[DFT (r2SCAN)] CrO(PO4) (space group Pnma), (100) surface: surface energy = 0.8 J/m2
[r²SCAN+rVV10] CsTl3F4 (space group Pm, monoclinic), (1 0 1) surface plane: surface energy = 0.2 J/m2
[DFT (r2SCAN)] Zr2W3Re (space group P63/mmc), (21-30) surface: surface energy = 3.1 J/m2
[DFT (r2SCAN)] AcNi2As2 (space group P4/nmm, tetragonal), (1 1 1) surface plane, non-spin-polarized: surface energy = 0.9 J/m2
[DFT (r2SCAN)] Zr5Sb3O (space group P6_3/mcm, hexagonal), (10-11) surface plane: surface energy = 1.1 J/m2
[DFT (r2SCAN)] Hf4SiN3 (space group P6_3/mmc, hexagonal), (10-11) surface plane: surface energy = 2.0 J/m2
[r²SCAN+rVV10] Sr10V6O25 (space group P-6, hexagonal), (10-10) surface plane: surface energy = 0.8 J/m2
[DFT (r2SCAN)] NaTi2N3 (space group P-3m1), (01-11) surface: surface energy = 1.4 J/m2
[DFT (r2SCAN)] HgZn3Si4As8 (space group P2221), (210) surface: surface energy = 0.8 J/m2
[DFT (r2SCAN)] CaCu2O4 (space group I4_1/a, tetragonal), (2 1 1) surface plane: surface energy = 1.4 J/m2
[DFT (r2SCAN)] La15MoO16Se4S8 (space group Pmm2, orthorhombic), (1 0 1) surface plane (remark: perhaps lowered by a distortion): surface energy = 0.8 J/m2
[DFT (r2SCAN)] Mo3S3Br (space group R-3), (01-12) surface: surface energy = 0.5 J/m2
[DFT (r2SCAN)] Y2ScPt7P3 (space group I-4m2, tetragonal), (1 1 6) surface plane: surface energy = 1.3 J/m2
[r²SCAN+rVV10] NaTaSeS (space group P6_3mc, hexagonal), (0001) surface plane (remark: may be polar): surface energy = 0.8 J/m2
[DFT (r2SCAN)] MgNbRhZn (space group F-43m), (110) surface: surface energy = 1.8 J/m2
[r²SCAN+rVV10] ZnGaSnSb3 (space group Imm2, orthorhombic), (0 1 1) surface plane: surface energy = 0.7 J/m2
[DFT-PBEsol] Ca3Ga3Ge2SbO14 (space group P321, trigonal), (20-21) surface plane (remark: may be polar): surface energy = 1.2 J/m2
[r²SCAN+rVV10] Zn3SbTe2 (space group Cc, monoclinic), (0 0 1) surface plane: surface energy = 0.4 J/m2
[r²SCAN+rVV10] Rb2HgCd2Te4 (space group I222, orthorhombic), (0 0 1) surface plane: surface energy = 0.3 J/m2
[DFT (r2SCAN)] MgO (space group P6_3/mmc, hexagonal), (10-12) surface plane: surface energy = 2.1 J/m2; vs experiment: MgO (Fm-3m): mean surface energy = 1 J/m² (298 K)
[DFT (r2SCAN)] ZrZnAl2 (space group P4/mmm), (100) surface: surface energy = 1.8 J/m2
[r²SCAN+rVV10] KTaW2Te3 (space group P2_1/m, monoclinic), (2 0 -1) surface plane: surface energy = 0.3 J/m2
[r²SCAN+rVV10] MgZnSi2N4 (space group Pc, monoclinic), (2 3 0) surface plane (remark: may be polar): surface energy = 2.6 J/m2
[r²SCAN+U] Ni3MnO6 (space group R3), (10-14) surface (remark: may be polar): surface energy = 1.5 J/m2